DFT results

H₃PO₄-facilitated water attack on cluster-modeled SiO₂ (SiF₃-OSiF₃) with Si-O bond rupture in an aqueous medium, explicit solvation by 3 further H2O, 1 mol dm⁻³ etchant, by an associative mechanism; PBE0-D3(BJ)/SMD//B3LYP-D4 (remark: this method missed its lab check; in ωB97M-V/SMD it lies below a neighboring minimum, so is no barrier from that side); Gibbs free energy of TS2 (2 H transfers) relative to the separated reactants at 25 °C -4.1 kJ mol⁻¹
*CH₃CH(CH₃)OH → *CH₃CH(CH₃)O + *H on CO*-precovered Ir(111), 7.8 CO* nm⁻², surface cell area 1.03 nm²; RPBE//rev-vdW-DF2 (remark: the layer rearranges into a higher form than its reference, and a lower one may exist; the reactant is unbound in this method, so this means little); activation barrier relative to the adsorbed reactant 0.99 eV